Computed values

According to LDA+SOC, NaNbS2 (P-6m2, No. 187) has a hole mass (harmonic mean over directions) of 0.642 m_e.
At the PBEsol level, ZnInPTe (R3m) shows a hole mass (harmonic mean over directions) of 0.142 m_e.
At the r2SCAN level, LiAgSn2Te2F2 (P-4m2, No. 115) shows a hole mass (harmonic mean over directions) of 0.612 m_e.
According to rVV10, monoclinic benzene (C6H6) (P21/c, No. 14) (-3% equibiaxial strain in (001)) (remark: doubtful) has a hole mass (harmonic mean over directions) of 2.205 m_e.
According to PBEsol, Mg2SiS4 (P-3m1, No. 164) (uniaxial strain ∥ [11-20]: -1%) has a hole mass (harmonic mean over directions) of 1.427 m_e, an energy relative to the unstrained cell of 0.382 meV/atom and a uniaxial stress, positive in tension of -0.604 GPa.
At the r2SCAN level, Pb2LiCuS2F2 (P-4m2, No. 115) (remark: doubtful) shows a hole mass (harmonic mean over directions) of 1.414 m_e.
According to PBEsol, SrHfGe2O6 (F-43m) (on the lattice of SrHfPb2O6) (remark: doubtful) has a hole mass (harmonic mean over directions) of 1.468 m_e.
According to r2SCAN, C5FeSe5 (C2/c, No. 15) has a hole mass (harmonic mean over directions) of 1.186 m_e.